Calculations on a Na₃HF₂(001) slab [C2/m, #12] (19.0 Å thick) with GGA-PBEsol yield an E_vac − E_CBM of 0.71 eV.
Calculations on SiO₂ [C2, #5] with DFT-LDA yield a calculated largest energy gap near the Fermi level of 5.555 eV and a calculated E_LUMO − E_HOMO of 5.555 eV. Experimentally, SiO2 (phase not stated) has a band gap of 9.0 eV (300 K).
Calculations on a wurtzite ZnS(101̄0) slab (9.8 Å thick) with WC yield a calculated lowest direct bandgap of 2.286 eV. When bulk ZnS (2H, P63mc) is measured, the band gap is 3.91 eV (2 K, gap at Gamma).
With PBE+D3(BJ), we obtain for a 2D form of ordered Hf₀.₈Zr₀.₂S₂ [C2/m, #12] (2-layer) a cleaving energy of 0.42 J/m^2.
With PBEsol+D3(BJ), we obtain for a 2D form of 2H ε-GaSe (4-layer) an E_vac − E_CBM of 4.21 eV. Experiment gives GaSe (phase not stated) an electron affinity of 3.35 eV.
Calculations on a 2D form of PtTiSTe₃ [Pm, #6] (1L) with DFT-LDA yield an electronic density of states near the Fermi level (within about 0.2 eV) of 0.282 states/eV per atom.
Calculations on a β-Si₃N₄(0001) slab (4.4 Å thick) with r²SCAN yield a specific surface energy of 3.18 J/m^2. As measured, Si3N4 (phase not stated) has a mean surface energy of 1.8 J/m² (clean powder).
Calculations on a 2D form of r-BN [R3m, #160] (3-layer) with DFT-LDA yield a harmonic average of the effective mass of holes over crystal directions of 1.108 m_e.